scalar-relativistic r²SCAN gives a free pair of neutral sulfur and tellurium atoms (classical trajectories on the repulsive branch of the lowest potential curve found, S impinging on stationary Te, laboratory impact energy) (remark: not checked against measurements; the basis may hold a barely bound electron too tightly) a nuclear contribution to the stopping cross section at 3754 eV of 777 eV Å².
LAK on r²SCAN geometries predicts that an O atom (bonded to 1 In, 1 Ga and 1 Zn; 3.95 Å from the defect) at interstitial H (charge +1; as a hydroxyl; nearest metals Ga at 2.4 Å, Ga at 2.7 Å, In at 2.8 Å, Ga at 3.1 Å and Ga at 3.4 Å) in amorphous 3:2:1 indium-gallium-zinc oxide (remark: such values missed their lab check; a learned potential made the glass) has a ¹⁷O quadrupole coupling C_Q (eQV_zz/h) of 4.57 MHz.
HISS predicts that interstitial F in amorphous In-Ga-Zn oxide (In:Ga:Zn = 3:1:1) (at a site where it rests at charge -1 as a fluoride ion, with F bonded to Zn at 2.13 Å, In at 2.21 Å, Ga at 2.24 Å, Fermi level at the conduction band minimum, against ½F2) (remark: a learned potential made the glass; not checked against measurements; one site in one model) has a defect formation energy E^f[X^q] for q = -1 of -3.57 eV.
r²SCAN+rVV10 gives NH3 on wurtzite-type ZnO(10-10) bearing 3.0 singly coordinated OH, 3.0 bridging OH and 3.0 molecular H2O per nm² (molecular adsorbate, areal density 0.75 nm⁻²) a surface preparation energy (distortion to the adsorption geometry) of 0.53 eV, an E_def(adsorbate) of 0.01 eV, an interaction term of the adsorption energy, with adsorbate and surface in their deformed geometries of -1.11 eV, a nonlocal vdW term of the adsorption energy of -0.12 eV, a ZPE change on adsorption of 0.10 eV and a maximum harmonic frequency of the adsorbate of 3592 cm⁻¹.
B2GP-PLYP-D3(BJ)//ωB97X-D3(BJ) predicts that the gas-phase dissociative ionization e⁻ + CHF2OCH3 → CHF2OCH2 + H⁺ + 2 e⁻ (parent molecule: difluoromethyl methyl ether) (remark: this method's mean absolute error is over its lab check's limit) has a 0 K thermochemical limit for the reaction of 17.74 eV.
r2SCAN predicts that antipolar orthorhombic (Pbca) ZrO2 with Nd on 12.5% of the cation sites and compensating vacancies on 3.12% of the O sites (stress-free, one quasi-random Zr28Nd4O62 cell) (remark: not checked against measurements) has a minimum pseudocubic lattice parameter of 5.133 Å, an intermediate pseudo-cubic cell parameter of 5.185 Å and a maximum pseudocubic lattice parameter of 5.272 Å.
PBEsol gives In_Al in L12 ScAl3 (remark: not checked against measurements) a defect relaxation volume of 6.5 Å^3, a (dE_f/dε_∥)_min over orientations, (001) biaxial strain, tension positive of -65 meV/%, a biaxial strain coefficient of the defect formation energy ((001) plane, tensile positive), highest value over all orientations of -54 meV/%, a lowest slope of formation energy vs. tensile strain among defect orientations, uniaxial stress along [100] of -27 meV/% and a maximum ∂E_form/∂ε over orientations, uniaxial tension along [100] with lateral relaxation of -18 meV/%.
B3LYP-D4/C-PCM with no outer waters gives [NbF4(OH)(H2O)](aq) (distorted octahedron, spin multiplicity 1) a shortest bond distance d(Nb–F) of 1.910 Å, a maximum Nb–F bond length of 1.916 Å, a bond length R(Nb–OH) of 1.819 Å and a r(Nb–O_water) of 2.258 Å.
ωB97X-D3(BJ) predicts that an intermediate local minimum on the PES of the gas-phase insertion ZrF4 + SiCl2 → Zr(SiCl2F)F3 (S = 0, new bonds formed and old bonds not yet broken) has an entropy difference ΔS vs. free reactants (298 K, 1 bar) of -161.2 J/(mol K), a r_Zr–Cl (extra reactant–reactant bond) of 2.68 Å, a Mayer bond order of the additional Zr–Cl bond between the two reactants of 0.41 and an overall charge on the first reactant's atoms by Hirshfeld (stockholder) partitioning of -0.14 e.
r²SCAN+rVV10 predicts that an isolated slab with 6 metal-atom layers built from bulk P21/c HfO2 in the (001) orientation (2×1 cell, bare, doped with 1 Si for Hf per 53 Å² cell, dopants in the second cation layer) (remark: not checked against measurements) has an avg. effective CN of Si of 4.9, a mean distance from Si to its bonded neighbours of 1.752 Å, an average Bader charge on the silicon atoms of 3.22 e and an average change in the vectors between bonded atoms far from any dopant of 0.05 Å.
transition-state theory on r²SCAN+rVV10 predicts that bis(ethylcyclopentadienyl)ruthenium adsorbed on a full inhibitor layer of hexafluoroacetylacetone (enol) (bound by Hhfac → C5HO2F6* + ½ H2; 2.5 per nm²) on Ru (0001), bare (at a gas pressure of 10 Pa, in a 1.57 nm² simulation cell) (remark: not checked against measurements; with estimated vibrations) has a log10 of the fractional coverage of physisorbed or chemisorbed intact molecules in equilibrium with the gas at 250 °C, not counting reactions of -8.0.
PBEsol gives Hf2S in P6_3/mmc (geometry optimized at the r²SCAN level) an average Fermi velocity of 4.16 ×10⁵ m/s.
PBEsol ΔSCF on r²SCAN geometries gives the Al_Ga-Vac_Zn associate in ZnGaInO4 in P2/m (Ga and Zn ordered in rows, charge -2, atom: Ga with 5 O at 1.87 to 2.02 Å, 3.1 Å from the defect) (remark: such values missed their lab check, which had only other elements) a Ga 2p core-electron binding energy shift (ΔCEBE) relative to the pristine lattice of -0.87 eV.
r2SCAN predicts that the Ti-terminated C49 TiSi2(010) / 8 F atoms per nm² / Si2-terminated C49 TiSi2(010) junction (listed from the bottom up, close-packed rows parallel) (remark: an idealized interface) has a mean Bader partial charge of F in the interlayer of -0.77 e, a d_min(F-Si) of 2.72 Å and a d_min(F-Ti) of 1.91 Å.
transition-state theory on ωB97M-V//r²SCAN+rVV10 with a CCSD(T) cluster correction gives the reaction O-SiMe3* + H → O-SiMe2(CH2)* + H2 (hydrogen abstraction by a radical; following O-H* + SiMe3(NMe2) → O-SiMe3* + HNMe2; the grafted Si is bonded to one O of the surface) on α-cristobalite SiO2(101) with 4.9 Q3 silanols (single Si-OH) per nm² (cell cross-section 1.63 nm² parallel to the surface) (remark: not checked against measurements) a common logarithm of the barrier-crossing frequency per free site, in s⁻¹, from the gas at 1 Torr and 100 °C of -0.4, a common logarithm of the barrier-crossing frequency per free site, in s⁻¹, from the gas at 1 Torr and 200 °C of 0.8, a common logarithm of the barrier-crossing frequency per free site, in s⁻¹, from the gas at 1 Torr and 300 °C of 1.6 and a common logarithm of the barrier-crossing frequency per free site, in s⁻¹, from the gas at 1 Torr and 400 °C of 2.1.
ωB97M-V/SMD//B3LYP-D4 predicts that SiF(GeH3)3 + H2O2 → SiF(GeH3)2(OGeH3) + H2O (in water) (1 M undissociated species in pure water, implicit solvent only) (remark: checked against only a few measurements) has a reaction free energy at 25 °C of -448.8 kJ mol⁻¹ and an electronic reaction energy of -463.4 kJ mol⁻¹.
HSE06-D3(BJ)//r²SCAN+rVV10 predicts that the etch step (*Si)2(*SiH)Si(OH) + HF(g) + HF(g) → (*Si)(*SiH)SiF(OH) + *SiH + HF(g) (HF breaking the Si-Si back bond, with a second HF as the proton's relay) on Si(100)-(2×1) with mixed OH/H termination, one OH and one H on every dimer, all OH on a common side of the row (simulation cell with a 1.18 nm² cross-section parallel to the surface) (remark: r2SCAN+rVV10 missed its lab check on barriers) has an activation energy from the adsorbed state of 1.83 eV, a saddle-point energy relative to the separated reactants of 0.46 eV and a reverse barrier height referenced to the adsorbed products of 1.45 eV.
RPBE//rev-vdW-DF2 gives the H-transfer step from adsorbed (CH3)2NNH2 to the Mo(110) surface, (CH3)2NNH2* → CH3N(CH2)NH2* + H* a forward activation barrier from the adsorbed reactant of 0.63 eV and an ETS − E(gas-phase reactant) of 0.02 eV.
HSE06 (partly with r²SCAN force constants) + T-matrix and Boltzmann transport predicts that As_N in wurtzite GaN (defect charge +1, spin moment 1 μB, n_def = 1×10²⁰ cm⁻³, scattering by free carriers excluded, direction-averaged) (remark: the same calculation in r2SCAN missed its lab check on dopants that give free carriers; the defect's scattering is probably a little low; leaves out scattering by the defect's spin or reorientation; rough, as its electronic state depends on the k-points) has a κL (300 K, boundary MFP 20 nm) of 14.4 W/(m K), a κL (300 K, boundary MFP 100 nm) of 27.4 W/(m K) and a κL (300 K, boundary MFP 1000 nm) of 44.3 W/(m K).
r²SCAN-D4/SMD//B3LYP-D4 predicts that the aqueous cleavage of the Nb-N bond of NbO(OH)2-NHNbO(OH)2 (a cluster model of the oxidised surface of a nitride of Nb) by HCl (3 further explicit waters, etchant at 1 mol/L, its parts already together, a path on which the metal first binds the new group) (remark: this method missed its lab check; rough, as its top isn't a saddle; the metal has fewer neighbors than in many solids, so may react far more easily than its film; the metal may hold too few waters; ωB97M-V's barriers on metals are below measured ones; forms with a further bridge, which can be much lower, were left out) has a Gibbs free energy barrier at 25 °C (largest rise from the reactants or any preceding minimum) of 25.5 kJ mol⁻¹ and a decadic logarithm of the Eyring–Polanyi rate per bond in s⁻¹ at 25 °C with the pre-formed etchant complex at 1 mol dm⁻³ of 8.3.
r²SCAN+rVV10 predicts that layered hexagonal (held flat) AlN with Zn on 8.33% of the cation sites and V on 4.17% of the cation sites (stress-free, one quasi-random Al42Zn4V2N48 cell) has a mean Bader charge on Al atoms of 2.53 e, a mean Bader charge on Zn atoms of 1.17 e, a mean Bader charge on V atoms of 2.02 e and a mean Bader charge on N atoms of -2.39 e.
HSE06 gives an O vacancy near the interface of amorphous HfO2 on amorphous InGa3Zn2O8 (4.1 Å into the amorphous InGa3Zn2O8 from interface 1, at a site bonded to 1 Ga + 2 In) (remark: one site in one model; one charge is only metastable; the glass itself may hold the carrier; a nearby site is lower; a lower structure may be missing; this method missed its lab check; includes rebonding) an E − EV of amorphous InGa3Zn2O8 for the vertical +1 → +2 transition of 1.98 eV, a reorganization energy in the final charge state, q = +1 → +2 of 1.21 eV and a mass-weighted atomic displacement on charge capture or emission, ΔQ (+2/+1) of 5.3 amu^½ Å.
PBE0-D3(BJ) on r²SCAN+rVV10 geometries predicts that the reaction Si-H + NH3 → Si-NH2 + H2 of one molecule with one Si-H bond in a-SiC:H (42 at.% H, Si40C44H60) (mean of representative bonds, n = 3) (remark: barely checked against measurements; the glass is a bond-switching model; probably about 0.2 eV too low, to judge by coupled cluster on molecules; at some sites a higher saddle may lie on the way) has a TS energy (relative to the isolated molecule and bare glass) of 1.92 eV and an activation energy relative to the molecule's lowest-energy state next to the bond of 2.07 eV.
harmonic transition-state theory on rev-vdW-DF2 gives the adsorbate reaction BF* + H* ⟶ HF* + B* on the (110) surface of tungsten (remark: this method missed its lab check on barriers; only an estimate, as no saddle converged) a log10 k_fwd (s⁻¹ per site, unit coverages) at 200 °C of -12.8, a log10 k_fwd (s⁻¹ per site, unit coverages) at 300 °C of -8.1, a log10 k_fwd (s⁻¹ per site, unit coverages) at 400 °C of -4.8 and a log10 of the reverse reaction rate per site in s⁻¹ at unit coverages and 300 °C of 9.2.
LDA on PBEsol geometries predicts that randomly distributed Ca vacancies in CaSi in Cmcm (c = 6.2/100 per lattice site, or 12% relative to Ca sites only) has a density of states at the Fermi level of 0.32 states/(eV atom).
r²SCAN+rVV10 predicts that benzaldehyde adsorbed on bare monoclinic WO3(001) (molecular adsorbate, areal density 0.92 nm⁻²) has a shortest adsorbate–surface O–W distance of 2.24 Å, a maximum change in C–C bond length upon adsorption of -0.030 Å, a largest adsorption-induced change in C-O bond length of 0.027 Å and a largest adsorption-induced change in C-H bond length of -0.016 Å.
LDA + Landauer transport predicts that the Σ19 (116)[1-10] symmetric tilt grain boundary in CsCl-type RuAl (remark: the same calculation in r2SCAN missed its lab check on pure metals' clean boundaries; its magnetic state is unsure) has an area-normalized resistance of 0.582 fΩ m², a mean reflection coefficient for electrons of 43.0 % and a Landauer conductance per unit area of 0.7394 ×10¹⁵ S/m².
r²SCAN+rVV10 gives the reaction Si-O + HBr → Si-Br + H-O of one molecule with one Si-O bond in low-k organosilicate glass (SiCOH) with a 2:3 CH3:Si ratio (Si27C18O45H54 supercell) (TS structure for a 1.61 Å scissile bond chosen as representative, where the attacked silicon has 4 O ligands and the leaving oxygen binds 2 Si at 145° to the bond) (remark: the glass is a bond-switching model) an internuclear distance r between the attacked silicon and the leaving oxygen of 2.03 Å, an interatomic distance from the attacked Si center to the Br of the reacting molecule of 2.40 Å, a distance between the Br of the molecule and the transferred H of 2.16 Å and an O···H distance (leaving atom to transferred atom) of 0.98 Å.
r²SCAN-D4/SMD//B3LYP-D4 gives the Si-O bond-breaking reaction of water with the borosilicate glass model SiF3-OB(OH)2 in aqueous solution (+3 explicit H2O, pure H2O, associative) (remark: this method missed its lab check; the change with temperature is unreliable) a log10 of the Eyring rate constant per bond (s⁻¹) in pure water at 80 °C of 7.7 and a log10 of the Eyring rate constant per bond (s⁻¹) in pure water at 160 °C of 7.4.
CCSD(T)//PBE0-D3(BJ) gives the gas-phase reaction MoBr3 → MoBr2 + Br (remark: not checked against measurements) a ΔH_rxn at 298 K of 319.7 kJ mol⁻¹.
r²SCAN+rVV10 predicts that F-covered Al(100) at a coverage of 18.9 F atoms/nm², starting from the clean surface (simulation cell with a 1.27 nm² cross-section parallel to the surface) (remark: a rebuilt layer, which a real surface needn't reach; this method missed its lab check on level shifts) has a work function (WF) of 4.75 eV and a Φ(modified) − Φ(unmodified) of 0.33 eV.
r2SCAN gives Hf0.5Zr0.5O2 (Pca2₁) doped with Ge at 6.25% of the cation sublattice (-2% biaxially strained (001) film, disorder represented by a single Hf15Zr15Ge2O64 SQS, concerted polarization flip via Pbcm as the oxygens pass between cations from one side of their plane to the other) (remark: not checked against measurements) an energy barrier to polarisation reversal, ΔEb of 150.4 meV per formula unit, a reaction energy of polarization switching, E_final − E_initial, without dopant rearrangement of 1.8 meV per formula unit and a Ps = ΔP/2 along the c axis of 75.5 μC cm⁻².